First-principles data

crystal; space group; system; method; result
Ga2CuTi3; Cmmm; -; r²SCAN; computed energy gap 0.0 eV
PbCa2N; P63/mmc; spin polarisation off; r²SCAN; "calculated density 5.41 g cm⁻³; E_coh 3.79 eV per atom; DOS at the Fermi level 0.546 per eV per atom"
Ta3W2; I4/mmm; -; PBEsol; formation energy per atom -0.1 eV per atom
K2NiF4-type calcium orthosilicate; -; -; G0W0 from r2SCAN; computed G₀W₀ gap 7.45 eV